Simulation summary

* clean amorphous Al2O3 surface, surface Al atom (bonded to 4 O; 2.4 Å below the adsorbate-free surface's top heavy atom) beside reacted ZrCl4 (split into Cl3Zr (on Al and O) and Cl (on Al)), adsorbed at a surface density of 0.90 × 10¹⁴ per cm²: HSE06 ΔSCF on r2SCAN+rVV10 geometries (remark: its lab check passed, but had no case like this; one small patch, and a learned potential made the glass; other products may be lower) ΔEB(Al 2p3/2) relative to the substrate line 0.44 eV